Calculated properties

GGA-PBEsol gives a-Ni45Al30C25 (melt-and-quench method) (remark: some light atoms bonded to each other; not fully relaxed; a learned potential made the glass) a shortest distance from C to the nearest C of 1.32 Å, a shortest distance from C to the nearest Al of 1.97 Å, a shortest distance from C to the nearest Ni of 1.81 Å, a shortest distance from Al to the nearest Al of 2.56 Å, a shortest distance from Al to the nearest Ni of 2.28 Å and a shortest distance from Ni to the nearest Ni of 2.33 Å.